Computed values

Calculations on Co2Al (P63/mmc) with PBEsol+SOC yield a magnetic moment of 0.63 μB per atom.